Calculated properties

compound; case; method; remark; adiabatic ionization energy [eV]; adiabatic electron affinity (the anion is in loosely held pieces) [eV]; anion vertical detachment energy (the anion is in loosely held pieces) [eV]
gaseous Se(NHMe)(NEtMe); name: (ethylmethylamido)(methylamido)selenium; r2SCAN-D4//ωB97X-D3(BJ); "not checked against measurements; the ion is at best metastable"; 6.95; 0.03; 2.04